[hybrid DFT (HSE06)] α-Al2O3 [R-3c], Mg on Al's site next to a vacancy of Al, in its lowest form at each charge (remark: the spin is unsure; not checked against measurements): relaxation volume in charge state -1 with the Fermi level at the valence band maximum = 6.6 Å3, V_rel (q = -1, EF = CBM) = -1.6 Å3
[DD-r2SCAN] α-quartz SiO2, complex of Zr incorporated on the Si sublattice and Hf incorporated on the Si sublattice, charge-state-specific ground-state geometry (remark: depends on the cell's size; not checked against measurements): relaxation volume in charge state +1 with the Fermi level at the valence band maximum = 19.9 Å3, V_rel (q = +1, EF = CBM) = 40.6 Å3
[DD-r2SCAN] diamond cubic Si [Fd-3m], Au on Si's site next to interstitial C, in its lowest form at each charge (remark: the spin is unsure): relaxation volume in charge state 0 = 6.9 Å3, lower bound over defect orientations of the formation energy change per unit tensile biaxial strain in the (001) plane, defect charge 0 = -135 meV/%, maximum dE_f/dε over defect orientations for biaxial tensile strain in the (001) plane, charge state 0 = 108 meV/%, lowest slope of formation energy vs. tensile strain among defect orientations, uniaxial stress along [110], charge 0 = -109 meV/%, strain derivative of the defect formation energy for uniaxial stress along [110] (tensile strain positive), charge state 0, maximum over defect orientations = 101 meV/%
[hybrid DFT (HSE06)] beta-Ga2O3, complex of S incorporated on the O sublattice and N incorporated on the O sublattice, charge-state-specific ground-state geometry (remark: not checked against measurements): relaxation volume in charge state +1 with the Fermi level at the valence band maximum = 12.5 Å3, V_rel (q = +1, EF = CBM) = 19.9 Å3, rate of change of the formation energy with equibiaxial tensile strain in (001), charge +1, Fermi level at the top of the valence band = -323 meV/%, formation energy change per unit tensile strain under [100] uniaxial stress, q = +1, EF at the valence band maximum = -109 meV/%
[DD-r2SCAN] baddeleyite-type HfO2, complex of Sn incorporated on the Hf sublattice and Sn incorporated on the Hf sublattice, charge-state-specific ground-state geometry (remark: not checked against measurements): relaxation volume in charge state +1 with the Fermi level at the valence band maximum = 0.8 Å3, V_rel (q = +1, EF = CBM) = 2.0 Å3
[DFT (r2SCAN)] MoN [Pnma], O trapped at a vacancy of N, O next to 6 Mo and 3 N (remark: rough, from a coarse k-mesh): defect relaxation volume = 2.0 Å3
[DFT (r2SCAN)] SiC [P63mc], C interstitial at the C-core 90° basal Shockley partial dislocation, 4H polytype, Burgers vector 1/3⟨1-100⟩, line along ⟨11-20⟩, glide plane (0001), core structure: glide set, with the single-period reconstruction, one defect per 12.3 Å of line: defect-induced volume change upon relaxation in the bulk, charge 0 = 13.3 Å3
[hybrid DFT (HSE06)] sinoite (Si2N2O), complex of B incorporated on the Si sublattice and Al incorporated on the Si sublattice, charge-state-specific ground-state geometry (remark: not checked against measurements): relaxation volume in charge state -1 with the Fermi level at the valence band maximum = -0.4 Å3, V_rel (q = -1, EF = CBM) = -9.7 Å3
[hybrid DFT (HSE06)] wurtzite AlN [P63mc], complex of Zr incorporated on the Al sublattice and C incorporated on the N sublattice, charge-state-specific ground-state geometry (remark: not checked against measurements): relaxation volume in charge state +1 with the Fermi level at the valence band maximum = 11.2 Å3, V_rel (q = +1, EF = CBM) = 18.2 Å3, rate of change of the formation energy with equibiaxial tensile strain in (001), charge +1, Fermi level at the top of the valence band = -247 meV/%, formation energy change per unit tensile strain under [100] uniaxial stress, q = +1, EF at the valence band maximum = -88 meV/%
[DFT (r2SCAN)] C [Fd-3m], Mg on C's site next to a vacancy of C, in its lowest form at each charge (remark: the spin is unsure): relaxation volume in charge state -1 with the Fermi level at the valence band maximum = 6.2 Å3, V_rel (q = -1, EF = CBM) = 5.4 Å3, min. slope of formation energy vs. (001) biaxial tensile strain across orientational variants of the defect, q = -1, EF = VBM = -389 meV/%, (dE_f/dε_∥)_max over orientations, (001) biaxial strain, tension positive, q = -1, EF = E_VBM = -272 meV/%, strain derivative of the defect formation energy for uniaxial stress along [110] (tensile strain positive), charge state -1, EF at the VBM, minimum over defect orientations = -281 meV/%, max. dE_f/dε over orientations (uniaxial stress ∥ [110], tensile ε > 0, q = -1, EF = E_VBM) = -91 meV/%
[DFT-PBEsol] monoclinic ZrO2 [P21/c], interstitial Ge, at the lowest point of the migration energy curve (remark: a rival form or path lies close; not checked against measurements): relaxation volume in charge state 0 = 15.0 Å3
[hybrid DFT (HSE06)] rutile GeO2 [P42/mnm], Os incorporated on the Ge sublattice, charge-state-specific ground-state geometry (remark: not checked against measurements): relaxation volume in charge state 0 = 5.0 Å3